When a Pt substitutional on Al (Pt_Al) in delafossite copper aluminum oxide (space group R-3m, No. 166) (sublattice concentration 1/16) is calculated with HSE, the calculated energy separation between the highest filled and lowest empty states is 1.352 eV, the net spin magnetization integrated over the cell is 1 Bohr magnetons and the highest spin moment of any atom is 0.591 Bohr magnetons.
When a Ge substitutional on Mn (Ge_Mn) in quadruple perovskite Al4Mn3O12Y (sublattice concentration 1/6) is calculated with PBE0 (remark: not the ground state), the calculated energy separation between the highest filled and lowest empty states is 2.567 eV, the net spin magnetization integrated over the cell is 21 Bohr magnetons and the highest spin moment of any atom is 4.558 Bohr magnetons.
When orthorhombic As4In7N2P (space group Imm2, No. 44) is calculated with GAM, the calculated energy separation between the highest filled and lowest empty states is 0.000 eV.
We ran BEEF-vdW on a sheet of Hf3ZrSeTe7 and found that its calculated energy separation between the highest filled and lowest empty states is 0.000 eV.
We ran DD-r2SCANH on Sn substituting for P (site 4 of 5) in In4Al2P5Sb (space group P1) (1 in 10) and found that its calculated energy separation between the highest filled and lowest empty states is 0.000 eV.
We ran GGA-PBEsol on a vanadium substitutional on Mo in rhombohedral Mo3Te4 (space group R-3, No. 148) (sublattice concentration 1/12) and found that its calculated energy separation between the highest filled and lowest empty states is 0.000 eV.
We ran HSE on a neutral P vacancy defect (Vac_P) (site 1 of 6) in monoclinic As2Ga3In5P6 (space group Pm, No. 6) (32-atom supercell) and found that its calculated energy separation between the highest filled and lowest empty states is 0.000 eV.
We ran GGA-PBEsol on Ga substituting for Si in Ge5Si (space group P31m) (1 in 6) and found that its calculated energy separation between the highest filled and lowest empty states is 0.000 eV.